Relaxed structures from a DFT study of Cu on W's site at the ⟨100⟩ edge dislocation in W (Im-3m)

They can include metastable forms and reference structures, such as a clean host or a free molecule. Learned potentials proposed many of the starting structures, and made any amorphous part.

The defect in the dipole's cell (CuW587), relaxed in PBEsol with the first 382 atoms held:
588
Lattice="33.445 0 0 0.0809 31.2054 2.2307 0 0 8.9226" pbc="T T T"
W 15.821 0.064 2.232
W 12.425 0.322 2.232
W 24.232 1.835 2.231
W 20.968 1.888 2.232
W 27.504 1.912 2.231
W 30.802 2.045 2.232
W 17.658 2.068 2.232
W 0.664 2.185 2.232
W 3.999 2.333 2.232
W 14.274 2.309 2.232
W 7.396 2.539 2.232
W 10.779 2.627 2.232
W 22.636 4.068 2.231
W 25.859 4.076 2.231
W 19.402 4.161 2.232
W 29.096 4.163 2.231
W 16.137 4.323 2.232
W 32.348 4.284 2.231
W 2.171 4.414 2.232
W 12.809 4.541 2.233
W 5.481 4.56 2.232
W 8.957 4.834 2.232
W 21.084 6.326 2.231
W 24.266 6.288 2.231
W 27.449 6.329 2.231
W 17.896 6.437 2.232
W 30.641 6.422 2.231
W 0.392 6.541 2.232
W 14.69 6.59 2.232
W 3.595 6.667 2.232
W 11.393 6.681 2.233
W 6.807 6.814 2.232
W 22.718 8.534 2.231
W 25.854 8.534 2.232
W 19.59 8.608 2.232
W 28.993 8.598 2.231
W 16.487 8.743 2.232
W 32.126 8.707 2.232
W 1.792 8.837 2.232
W 13.454 8.913 2.232
W 4.85 8.987 2.232
W 7.802 9.185 2.233
W 10.563 9.183 2.232
W 21.205 10.814 2.231
W 24.3 10.77 2.231
W 27.401 10.803 2.231
W 18.135 10.932 2.232
W 30.495 10.9 2.231
W 0.12 11.032 2.232
W 15.109 11.109 2.232
W 3.159 11.185 2.232
W 12.132 11.34 2.232
W 6.156 11.366 2.233
W 9.147 11.52 2.232
W 22.769 13.034 2.231
W 25.846 13.027 2.231
W 19.71 13.134 2.232
W 28.918 13.105 2.231
W 31.969 13.237 2.232
W 16.683 13.304 2.232
W 13.679 13.516 2.232
W 21.245 15.331 2.231
W 24.306 15.262 2.231
W 27.367 15.314 2.231
W 30.408 15.446 2.232
W 18.22 15.505 2.232
W 15.21 15.702 2.232
W 22.773 17.513 2.232
W 25.827 17.508 2.231
W 28.854 17.647 2.232
W 19.751 17.691 2.232
W 16.747 17.902 2.232
W 24.283 19.686 2.232
W 27.274 19.84 2.231
W 21.297 19.866 2.232
W 18.321 20.097 2.232
W 22.867 22.024 2.232
W 25.628 22.022 2.231
W 19.975 22.294 2.232
W 16.943 22.464 2.232
W 26.622 24.393 2.232
W 22.036 24.525 2.231
W 18.74 24.617 2.232
W 24.471 26.372 2.232
W 27.949 26.646 2.232
W 20.621 26.665 2.232
W 17.293 26.883 2.232
W 22.651 28.58 2.232
W 26.033 28.667 2.232
W 19.156 28.898 2.232
W 29.43 28.874 2.232
W 15.771 29.138 2.232
W 24.314 30.817 2.231
W 21.004 30.885 2.232
W 27.634 30.936 2.232
W 17.608 31.142 2.232
W 30.98 31.095 2.232
W 14.101 0.205 4.463
W 22.601 1.844 4.462
W 25.863 1.861 4.462
W 19.317 1.969 4.462
W 29.15 1.976 4.462
W 32.454 2.115 4.462
W 15.971 2.182 4.463
W 2.324 2.257 4.463
W 5.684 2.424 4.463
W 12.457 2.529 4.462
W 9.075 2.605 4.463
W 21.022 4.102 4.462
W 24.245 4.059 4.462
W 27.475 4.113 4.462
W 17.77 4.238 4.462
W 30.719 4.221 4.462
W 0.532 4.348 4.462
W 14.488 4.428 4.463
W 3.808 4.481 4.462
W 7.179 4.674 4.463
W 10.594 4.912 4.462
W 22.674 6.297 4.462
W 25.855 6.3 4.462
W 19.489 6.374 4.462
W 29.042 6.37 4.462
W 16.29 6.512 4.463
W 32.237 6.48 4.462
W 1.988 6.603 4.462
W 5.187 6.731 4.463
W 13.061 6.655 4.463
W 8.479 6.904 4.462
W 24.284 8.525 4.462
W 21.151 8.563 4.462
W 27.423 8.559 4.462
W 30.56 8.65 4.462
W 18.032 8.67 4.462
W 0.24 8.77 4.463
W 14.951 8.826 4.463
W 3.329 8.908 4.463
W 11.968 9.009 4.462
W 6.335 9.067 4.464
W 9.197 9.36 4.463
W 22.75 10.782 4.462
W 25.85 10.777 4.462
W 28.95 10.845 4.462
W 19.666 10.865 4.462
W 16.614 11.014 4.463
W 32.033 10.962 4.462
W 1.644 11.107 4.463
W 13.614 11.212 4.463
W 4.661 11.273 4.463
W 7.637 11.475 4.463
W 10.658 11.481 4.463
W 24.307 13.019 4.462
W 21.236 13.073 4.462
W 27.384 13.057 4.462
W 18.192 13.211 4.462
W 30.446 13.166 4.462
W 0.043 13.313 4.463
W 15.179 13.408 4.463
W 12.176 13.619 4.463
W 22.773 15.28 4.462
W 25.84 15.273 4.462
W 19.729 15.409 4.462
W 28.889 15.375 4.462
W 16.715 15.603 4.463
W 24.299 17.484 4.462
W 21.254 17.587 4.462
W 27.344 17.567 4.462
W 18.251 17.799 4.463
W 22.772 19.725 4.462
W 25.793 19.731 4.462
W 28.769 19.934 4.463
W 19.815 19.994 4.463
W 16.815 20.193 4.462
W 24.233 21.846 4.462
W 27.095 22.14 4.462
W 21.462 22.197 4.463
W 18.479 22.38 4.463
W 24.951 24.303 4.463
W 28.242 24.476 4.462
W 20.368 24.551 4.462
W 17.139 24.695 4.463
W 22.834 26.295 4.463
W 26.25 26.533 4.463
W 18.942 26.778 4.462
W 24.354 28.601 4.462
W 20.972 28.678 4.463
W 27.746 28.783 4.462
W 17.459 29.025 4.463
W 22.663 30.819 4.462
W 25.969 30.86 4.463
W 19.329 31.001 4.462
W 29.31 31.017 4.463
W 15.821 0.064 6.694
W 12.425 0.322 6.694
W 24.232 1.835 6.693
W 20.968 1.888 6.693
W 27.504 1.912 6.693
W 30.802 2.045 6.693
W 17.658 2.068 6.693
W 0.664 2.185 6.693
W 3.999 2.333 6.693
W 14.274 2.309 6.694
W 7.396 2.539 6.694
W 10.779 2.627 6.694
W 22.636 4.068 6.693
W 25.859 4.076 6.693
W 19.402 4.161 6.693
W 29.096 4.163 6.693
W 16.137 4.323 6.693
W 32.348 4.284 6.693
W 2.171 4.414 6.693
W 12.809 4.541 6.694
W 5.481 4.56 6.694
W 8.957 4.834 6.694
W 21.084 6.326 6.693
W 24.266 6.288 6.693
W 27.449 6.329 6.693
W 17.896 6.437 6.693
W 30.641 6.422 6.693
W 0.392 6.541 6.693
W 14.69 6.59 6.693
W 3.595 6.667 6.693
W 11.393 6.681 6.694
W 6.807 6.814 6.693
W 22.718 8.534 6.693
W 25.854 8.534 6.693
W 19.59 8.608 6.693
W 28.993 8.598 6.693
W 16.487 8.743 6.693
W 32.126 8.707 6.693
W 1.792 8.837 6.693
W 13.454 8.913 6.693
W 4.85 8.987 6.694
W 7.802 9.185 6.694
W 10.563 9.183 6.694
W 21.205 10.814 6.693
W 24.3 10.77 6.692
W 27.401 10.803 6.693
W 18.135 10.932 6.693
W 30.495 10.9 6.693
W 0.12 11.032 6.693
W 15.109 11.109 6.693
W 3.159 11.185 6.693
W 12.132 11.34 6.693
W 6.156 11.366 6.694
W 9.147 11.52 6.694
W 22.769 13.034 6.693
W 25.846 13.027 6.693
W 19.71 13.134 6.693
W 28.918 13.105 6.693
W 31.969 13.237 6.693
W 16.683 13.304 6.693
W 13.679 13.516 6.694
W 21.245 15.331 6.693
W 24.306 15.262 6.693
W 27.367 15.314 6.692
W 30.408 15.446 6.693
W 18.22 15.505 6.693
W 15.21 15.702 6.693
W 22.773 17.513 6.693
W 25.827 17.508 6.693
W 28.854 17.647 6.693
W 19.751 17.691 6.693
W 16.747 17.902 6.693
W 24.283 19.686 6.693
W 27.274 19.84 6.693
W 21.297 19.866 6.693
W 18.321 20.097 6.693
W 22.867 22.024 6.693
W 25.628 22.022 6.692
W 19.975 22.294 6.693
W 16.943 22.464 6.693
W 26.622 24.393 6.693
W 22.036 24.525 6.692
W 18.74 24.617 6.693
W 24.471 26.372 6.693
W 27.949 26.646 6.693
W 20.621 26.665 6.693
W 17.293 26.883 6.693
W 22.651 28.58 6.693
W 26.033 28.667 6.693
W 19.156 28.898 6.693
W 29.43 28.874 6.694
W 15.771 29.138 6.694
W 24.314 30.817 6.693
W 21.004 30.885 6.693
W 27.634 30.936 6.693
W 17.608 31.142 6.693
W 30.98 31.095 6.693
W 14.101 0.205 8.925
W 22.601 1.844 8.924
W 25.863 1.861 8.924
W 19.317 1.969 8.924
W 29.15 1.976 8.924
W 32.454 2.115 8.924
W 15.971 2.182 8.924
W 2.324 2.257 8.924
W 5.684 2.424 8.925
W 12.457 2.529 8.924
W 9.075 2.605 8.925
W 21.022 4.102 8.924
W 24.245 4.059 8.924
W 27.475 4.113 8.924
W 17.77 4.238 8.924
W 30.719 4.221 8.924
W 0.532 4.348 8.924
W 14.488 4.428 8.925
W 3.808 4.481 8.924
W 7.179 4.674 8.924
W 10.594 4.912 8.924
W 22.674 6.297 8.924
W 25.855 6.3 8.924
W 19.489 6.374 8.924
W 29.042 6.37 8.923
W 16.29 6.512 8.924
W 32.237 6.48 8.924
W 1.988 6.603 8.924
W 5.187 6.731 8.925
W 13.061 6.655 8.925
W 8.479 6.904 8.924
W 24.284 8.525 8.924
W 21.151 8.563 8.924
W 27.423 8.559 8.924
W 30.56 8.65 8.924
W 18.032 8.67 8.924
W 0.24 8.77 8.924
W 14.951 8.826 8.924
W 3.329 8.908 8.924
W 11.968 9.009 8.924
W 6.335 9.067 8.925
W 9.196 9.36 8.925
W 22.75 10.782 8.924
W 25.85 10.777 8.924
W 28.95 10.845 8.924
W 19.666 10.865 8.924
W 16.614 11.014 8.925
W 32.033 10.962 8.924
W 1.644 11.107 8.925
W 13.614 11.212 8.924
W 4.661 11.273 8.925
W 7.637 11.475 8.925
W 10.658 11.481 8.925
W 24.307 13.019 8.924
W 21.236 13.073 8.924
W 27.384 13.057 8.924
W 18.192 13.211 8.924
W 30.446 13.166 8.924
W 0.043 13.313 8.925
W 15.179 13.408 8.924
W 12.176 13.619 8.925
W 22.773 15.28 8.924
W 25.84 15.273 8.924
W 19.729 15.409 8.924
W 28.889 15.375 8.924
W 16.715 15.603 8.924
W 24.299 17.484 8.923
W 21.254 17.587 8.923
W 27.344 17.567 8.923
W 18.251 17.799 8.923
W 22.772 19.725 8.923
W 25.793 19.731 8.923
W 28.769 19.934 8.923
W 19.815 19.994 8.923
W 16.815 20.193 8.923
W 24.233 21.846 8.923
W 27.095 22.14 8.923
W 21.462 22.197 8.924
W 18.479 22.38 8.923
W 24.951 24.303 8.924
W 28.242 24.476 8.923
W 20.368 24.551 8.923
W 17.139 24.695 8.923
W 22.834 26.295 8.924
W 26.25 26.533 8.923
W 18.942 26.778 8.923
W 24.354 28.601 8.923
W 20.972 28.678 8.924
W 27.746 28.783 8.923
W 17.459 29.025 8.923
W 22.663 30.819 8.923
W 25.969 30.86 8.923
W 19.329 31.001 8.923
W 29.31 31.017 8.923
W 2.45 0.112 2.232
W 5.795 0.268 2.232
W 9.115 0.389 2.233
W 1.558 13.393 2.232
W 4.577 13.56 2.233
W 7.603 13.699 2.233
W 10.656 13.695 2.232
W 33.437 15.604 2.232
W 3.022 15.762 2.234
W 6.063 15.895 2.232
W 9.124 15.946 2.234
W 12.184 15.876 2.232
W 31.874 17.815 2.232
W 1.463 17.973 2.232
W 4.514 18.102 2.231
W 13.718 18.074 2.232
W 7.581 18.18 2.23
W 10.657 18.176 2.232
W 30.272 20.022 2.231
W 33.313 20.176 2.233
W 2.94 20.309 2.233
W 15.294 20.276 2.231
W 9.124 20.44 2.233
W 12.221 20.394 2.233
W 28.58 22.219 2.232
W 31.64 22.37 2.231
W 1.306 22.499 2.234
W 4.436 22.608 2.222
W 13.837 22.599 2.231
W 7.575 22.673 2.223
W 10.709 22.673 2.235
W 29.835 24.54 2.231
W 33.041 24.664 2.233
W 2.793 24.78 2.233
W 15.532 24.769 2.231
W 9.159 24.915 2.233
W 12.342 24.879 2.233
W 31.261 26.792 2.232
W 1.086 26.919 2.232
W 4.336 27.043 2.23
W 14.025 27.045 2.232
W 7.569 27.13 2.23
W 10.789 27.135 2.232
W 32.766 29.021 2.232
W 2.629 29.159 2.233
W 5.925 29.29 2.231
W 12.461 29.318 2.232
W 9.196 29.369 2.233
W 6.028 20.427 2.253
W 5.98 24.85 2.258
W 0.784 0.035 4.463
W 4.12 0.188 4.462
W 7.459 0.344 4.462
W 10.765 0.387 4.463
W 3.068 13.475 4.463
W 6.086 13.641 4.463
W 9.131 13.723 4.463
W 31.923 15.525 4.463
W 1.507 15.684 4.463
W 4.541 15.834 4.463
W 13.7 15.799 4.463
W 7.589 15.937 4.463
W 10.656 15.928 4.463
W 30.363 17.733 4.462
W 33.389 17.895 4.462
W 2.985 18.04 4.463
W 15.237 17.997 4.462
W 12.191 18.134 4.463
W 6.045 18.152 4.463
W 9.121 18.189 4.463
W 31.788 20.102 4.462
W 1.401 20.245 4.463
W 13.761 20.343 4.462
W 4.482 20.357 4.463
W 7.576 20.426 4.463
W 10.676 20.426 4.463
W 30.105 22.298 4.462
W 33.205 22.436 4.462
W 15.395 22.537 4.463
W 2.914 22.556 4.463
W 12.263 22.643 4.463
Cu 6.001 22.655 4.461
W 9.101 22.679 4.463
W 31.444 24.602 4.463
W 1.195 24.724 4.463
W 4.384 24.841 4.464
W 13.937 24.832 4.462
W 7.575 24.911 4.463
W 10.753 24.907 4.463
W 29.623 26.726 4.462
W 32.901 26.858 4.463
W 2.712 26.982 4.463
W 15.658 26.968 4.463
W 5.955 27.089 4.463
W 9.183 27.146 4.463
W 12.404 27.104 4.463
W 31.107 28.949 4.462
W 0.977 29.09 4.463
W 4.281 29.227 4.463
W 14.111 29.237 4.463
W 7.564 29.341 4.463
W 10.827 29.362 4.463
W 32.648 31.169 4.462
W 2.451 0.11 6.693
W 5.795 0.269 6.694
W 9.114 0.387 6.694
W 1.558 13.393 6.694
W 4.576 13.56 6.693
W 7.603 13.699 6.694
W 10.656 13.695 6.694
W 33.437 15.604 6.694
W 3.022 15.762 6.692
W 6.063 15.895 6.695
W 9.124 15.946 6.693
W 12.184 15.876 6.694
W 31.874 17.815 6.693
W 1.463 17.973 6.693
W 4.514 18.102 6.695
W 13.718 18.074 6.693
W 7.581 18.18 6.695
W 10.657 18.176 6.694
W 30.272 20.022 6.693
W 33.313 20.176 6.692
W 2.94 20.309 6.693
W 15.294 20.276 6.693
W 6.029 20.426 6.673
W 9.125 20.44 6.692
W 12.221 20.394 6.692
W 28.58 22.219 6.692
W 31.64 22.37 6.694
W 1.306 22.499 6.691
W 4.437 22.608 6.703
W 13.837 22.599 6.694
W 7.575 22.672 6.702
W 10.709 22.673 6.691
W 29.835 24.54 6.694
W 33.041 24.665 6.692
W 2.793 24.78 6.693
W 5.98 24.85 6.668
W 15.532 24.769 6.694
W 9.159 24.915 6.692
W 12.342 24.879 6.693
W 31.26 26.792 6.693
W 1.086 26.919 6.694
W 4.336 27.043 6.696
W 14.025 27.045 6.693
W 7.568 27.129 6.695
W 10.79 27.135 6.694
W 32.766 29.021 6.693
W 2.629 29.159 6.692
W 5.925 29.291 6.695
W 12.461 29.318 6.694
W 9.196 29.369 6.693
W 0.784 0.035 8.923
W 4.12 0.188 8.924
W 7.46 0.344 8.925
W 10.765 0.387 8.924
W 3.068 13.476 8.924
W 6.086 13.64 8.925
W 9.13 13.725 8.925
W 31.923 15.524 8.924
W 1.507 15.685 8.924
W 4.541 15.833 8.924
W 13.7 15.798 8.924
W 7.589 15.936 8.925
W 10.656 15.929 8.924
W 30.362 17.732 8.924
W 33.388 17.896 8.924
W 2.986 18.041 8.924
W 15.237 17.996 8.924
W 12.192 18.135 8.924
W 6.046 18.163 8.925
W 9.121 18.19 8.924
W 31.788 20.1 8.924
W 1.401 20.247 8.924
W 13.76 20.343 8.924
W 4.483 20.357 8.924
W 7.575 20.426 8.924
W 10.673 20.428 8.924
W 30.103 22.299 8.924
W 33.194 22.436 8.923
W 15.395 22.537 8.924
W 2.871 22.556 8.924
W 6.006 22.646 8.924
W 12.274 22.644 8.924
W 9.143 22.681 8.923
W 31.445 24.603 8.924
W 1.199 24.723 8.924
W 4.39 24.839 8.924
W 13.936 24.833 8.924
W 7.569 24.908 8.924
W 10.749 24.907 8.924
W 29.622 26.726 8.924
W 32.901 26.857 8.924
W 2.714 26.982 8.924
W 15.659 26.969 8.924
W 5.954 27.077 8.924
W 9.181 27.145 8.924
W 12.405 27.103 8.924
W 31.106 28.95 8.924
W 0.977 29.089 8.924
W 4.281 29.229 8.924
W 14.111 29.237 8.924
W 7.566 29.344 8.924
W 10.827 29.361 8.924
W 32.648 31.17 8.924

The defect in the perfect supercell (CuW251), relaxed in PBEsol with the first 46 atoms held:
252
Lattice="22.0824 0 0 11.0412 20.0759 0 0 0 8.9226" pbc="T T T"
W 11.041 2.231 0
W 11.041 6.692 0
W 6.309 8.923 0
W 9.464 8.923 0
W 12.619 8.923 0
W 15.773 8.923 0
W 20.505 11.153 0
W 23.66 11.153 0
W 22.082 13.384 0
W 22.082 17.845 0
W 11.041 0 2.231
W 11.041 4.461 2.231
W 9.464 6.692 2.231
W 12.619 6.692 2.231
W 7.887 8.923 2.231
W 11.041 8.923 2.231
W 14.196 8.923 2.231
W 18.928 11.153 2.231
W 22.082 11.153 2.231
W 25.237 11.153 2.231
W 20.505 13.384 2.231
W 23.66 13.384 2.231
W 22.082 15.615 2.231
W 11.041 2.231 4.461
W 11.041 6.692 4.461
W 6.309 8.923 4.461
W 9.464 8.923 4.461
W 12.619 8.923 4.461
W 15.773 8.923 4.461
W 20.505 11.153 4.461
W 23.66 11.153 4.461
W 22.082 13.384 4.461
W 22.082 17.845 4.461
W 11.041 0 6.692
W 11.041 4.461 6.692
W 9.464 6.692 6.692
W 12.619 6.692 6.692
W 7.887 8.923 6.692
W 11.041 8.923 6.692
W 14.196 8.923 6.692
W 18.928 11.153 6.692
W 22.082 11.153 6.692
W 25.237 11.153 6.692
W 20.505 13.384 6.692
W 23.66 13.384 6.692
W 22.082 15.615 6.692
Cu 0 0 0
W 6.297 0 -0.001
W 12.62 0 0.001
W 15.785 0 0.001
W 18.965 0 0.002
W 1.579 2.236 0.002
W 4.731 2.229 0.001
W 7.885 2.229 0
W 14.197 2.229 0
W 17.353 2.228 -0.001
W 3.153 4.459 0
W 6.307 4.462 0
W 9.463 4.461 0
W 12.62 4.461 0
W 15.776 4.461 0
W 18.929 4.46 0
W 22.082 4.457 0
W 4.731 6.691 0.001
W 7.886 6.692 0
W 14.197 6.691 0
W 17.351 6.691 0
W 20.506 6.687 0
W 23.657 6.687 0
W 18.928 8.922 0
W 22.082 8.921 0
W 25.237 8.922 0
W 7.887 11.154 0
W 11.042 11.155 0
W 14.196 11.154 0
W 17.349 11.153 0
W 26.815 11.155 0.001
W 9.466 13.389 0
W 12.618 13.389 0
W 15.772 13.386 0
W 18.927 13.385 0
W 25.238 13.385 0
W 28.393 13.386 0
W 11.041 15.62 0
W 14.194 15.617 0
W 17.347 15.615 0
W 20.504 15.615 0
W 23.66 15.615 0
W 26.817 15.615 0
W 29.97 15.618 0.001
W 12.62 17.845 0.001
W 15.77 17.848 0.001
W 18.926 17.847 0
W 25.238 17.847 0
W 28.393 17.847 -0.001
W 1.578 0 2.238
W 4.731 0 2.228
W 7.885 0 2.231
W 14.197 0 2.232
W 17.35 0 2.229
W 20.502 0 2.241
W 3.151 2.228 2.23
W 6.307 2.23 2.229
W 9.463 2.23 2.231
W 12.619 2.231 2.231
W 15.776 2.229 2.23
W 18.932 2.228 2.231
W 22.082 2.204 2.206
W 4.729 4.458 2.231
W 7.885 4.461 2.231
W 14.198 4.46 2.23
W 17.354 4.458 2.231
W 20.507 4.458 2.233
W 23.657 4.46 2.233
W 6.309 6.692 2.231
W 15.774 6.692 2.231
W 18.928 6.69 2.229
W 22.081 6.689 2.232
W 25.237 6.69 2.229
W 17.351 8.921 2.231
W 20.505 8.92 2.23
W 23.659 8.921 2.23
W 26.813 8.923 2.232
W 6.31 11.155 2.23
W 9.465 11.156 2.23
W 12.618 11.156 2.23
W 15.772 11.155 2.231
W 7.887 13.387 2.229
W 11.042 13.387 2.232
W 14.195 13.387 2.229
W 17.35 13.384 2.231
W 26.815 13.385 2.231
W 9.466 15.617 2.233
W 12.616 15.619 2.232
W 15.77 15.618 2.23
W 18.926 15.615 2.231
W 25.238 15.616 2.23
W 28.394 15.619 2.231
W 14.192 17.849 2.23
W 17.348 17.846 2.229
W 20.504 17.846 2.23
W 23.66 17.846 2.231
W 26.817 17.847 2.23
W 29.973 17.849 2.231
W 11.04 17.872 2.206
W 0 0 4.461
W 3.152 0 4.462
W 6.304 0 4.46
W 9.462 0 4.461
W 12.62 0 4.462
W 15.777 0 4.463
W 18.93 0 4.461
W 1.574 2.233 4.461
W 4.726 2.228 4.461
W 7.884 2.231 4.462
W 14.198 2.231 4.462
W 17.356 2.228 4.462
W 20.509 2.232 4.462
W 22.082 4.446 4.462
W 3.152 4.459 4.461
W 6.307 4.46 4.461
W 9.463 4.461 4.461
W 12.619 4.461 4.462
W 15.775 4.46 4.462
W 18.93 4.459 4.462
W 4.731 6.69 4.462
W 7.886 6.692 4.462
W 14.196 6.692 4.461
W 17.351 6.69 4.461
W 20.505 6.689 4.461
W 23.659 6.69 4.461
W 18.928 8.921 4.462
W 22.082 8.922 4.461
W 25.237 8.921 4.461
W 7.887 11.156 4.462
W 11.041 11.154 4.461
W 14.195 11.155 4.461
W 17.35 11.154 4.461
W 26.815 11.155 4.462
W 9.465 13.386 4.461
W 12.618 13.387 4.461
W 15.772 13.387 4.462
W 18.927 13.384 4.462
W 25.238 13.385 4.461
W 28.393 13.386 4.461
W 11.042 15.63 4.461
W 14.193 15.617 4.461
W 17.348 15.616 4.461
W 20.504 15.615 4.461
W 23.66 15.615 4.462
W 26.816 15.616 4.462
W 29.971 15.618 4.462
W 12.614 17.845 4.461
W 15.767 17.848 4.461
W 18.925 17.846 4.461
W 25.24 17.846 4.461
W 28.397 17.848 4.462
W 31.55 17.843 4.462
W 1.58 0 6.682
W 4.732 0.001 6.694
W 7.885 0 6.691
W 14.197 0 6.692
W 17.351 0 6.694
W 20.504 0 6.685
W 3.151 2.228 6.692
W 6.307 2.23 6.693
W 9.463 2.231 6.692
W 12.619 2.23 6.692
W 15.775 2.23 6.694
W 18.931 2.227 6.693
W 22.083 2.204 6.717
W 4.729 4.458 6.692
W 7.885 4.46 6.693
W 14.197 4.461 6.692
W 17.354 4.458 6.692
W 20.507 4.457 6.69
W 23.657 4.46 6.69
W 6.309 6.692 6.692
W 15.774 6.692 6.692
W 18.928 6.689 6.694
W 22.082 6.689 6.691
W 25.237 6.69 6.693
W 17.351 8.921 6.691
W 20.505 8.92 6.692
W 23.659 8.921 6.693
W 26.814 8.922 6.693
W 6.31 11.154 6.691
W 9.465 11.156 6.692
W 12.618 11.156 6.692
W 15.772 11.155 6.692
W 7.887 13.387 6.694
W 11.042 13.388 6.691
W 14.196 13.387 6.694
W 17.35 13.384 6.692
W 26.815 13.384 6.692
W 9.466 15.616 6.689
W 12.617 15.618 6.69
W 15.77 15.619 6.692
W 18.926 15.616 6.693
W 25.238 15.616 6.692
W 28.395 15.618 6.692
W 14.192 17.849 6.692
W 17.348 17.847 6.692
W 20.504 17.845 6.692
W 23.66 17.846 6.692
W 26.816 17.847 6.694
W 29.972 17.849 6.693
W 11.042 17.872 6.717
W 3.117 0.001 8.921
W 9.462 0 8.922
W 20.503 2.232 8.921
W 31.544 17.84 8.921
